- monoclinic gallium antimonate (GaSbO$_4$) in P2/c, no. 13: r²SCAN effective mass of electrons 0.23 m_0
- trigonal C4 Hf2 Nb1 Si1 in P3m1, no. 156, same cell size and shape as NbTi$_2$SiC$_4$: r²SCAN lowest zone-center optical phonon frequency (negative if imaginary) 38.39 1/cm
- trigonal Cd2 Mg2 Se1 Te3 in P3m1, no. 156: GGA-PBEsol hole effective mass (harmonic mean over directions) 0.279 m_0
- 4H-SiC in P63mc: AK13 calculated minimum direct band gap 4.117 eV [experimental value: SiC (cubic, F-43m): smallest direct gap 6.0 eV (300 K)]